Calculated properties

crystal  space group  functional  result
Ca6N2Te3  I4/mmm  r²SCAN+rVV10  electron density of states mass 0.84 m_e; effective density of conduction states at 300 K 1.9e+19 per cm³; distance to the next conduction band 0.00 eV; hole mass 1.0 m_e; hole density of states mass 2.4 m_e; effective density of valence states at 300 K 9.6e+19 per cm³
tetragonal LaNi2GeP  P4/nmm  r2SCAN  interband ε2 (0.5 eV) 45; interband ε2 (0.75 eV) 31; interband ε2 (1 eV) 21; interband ε2 (1.25 eV) 17; interband ε2 (1.5 eV) 14; interband ε2 (2 eV) 13
tetragonal Ca3EuCl4F4  P4mm  r²SCAN shifted to the HSE06 gap  onset of direct absorption at 1 per μm 3.34 eV; computed onset above band gap 0.10 eV; onset of direct absorption at 10 per μm 9.36 eV; direct absorption at 589 nm 0.00 per μm; efficiency of an ideal solar cell 0.5 μm thick by direct absorption 1.7 %
tetragonal Sc4HfAl3  P4/mmm  r2SCAN  plasma frequency 3.23 eV; rms Fermi velocity 3.78 ×10⁵ m/s; resistivity times mean free path 19.4 ×10⁻¹⁶ Ω m²; lowest plasma frequency 1.73 eV; highest plasma frequency 3.76 eV; resistivity times mean free path along best axis 14.7 ×10⁻¹⁶ Ω m²
monoclinic Rb2Nb2P2S11  P21/m  r²SCAN+rVV10  distance to the next valence band 0.00 eV
monoclinic AuZn2Ga  P21/m  r2SCAN  width of hyperbolic range 0.00 eV; mean interband ε2 from 800 to 2500 nm 47
tetragonal CaPd8  I4/mmm  r2SCAN  interband ε2 (0.5 eV) 75; interband ε2 (0.75 eV) 50; interband ε2 (1 eV) 39; interband ε2 (1.25 eV) 29; interband ε2 (1.5 eV) 24; interband ε2 (2 eV) 17
SrCaMnSe3  Cmcm  r²SCAN+rVV10  largest spin moment within a sphere 4.12 μB